## SiGe (space group C2/c)
PET-OMat-S (machine-learned potential) results
energy relative to the Pmma order: -4.965 meV/atom